Task: estimate the r2SCAN meta-GGA result for substitutional antimony on the tin site in SnZn2Rh4Si (P4/mmm) (substituted fraction x = 1/4).
Answer: density of states within about 0.4 eV of the Fermi level 0.306 states/eV per atom

Q: What does r2SCAN meta-GGA give for a neutral nickel vacancy in CuNi3Co3 (P6_3/m) (28-site supercell)?
A: The density of states within about 0.4 eV of the Fermi level is 0.910 states/eV per atom, the spin polarisation near the Fermi level is -67.77 %, the net spin moment of the cell is 30.94 μB and the largest spin moment on one atom is 2.046 μB.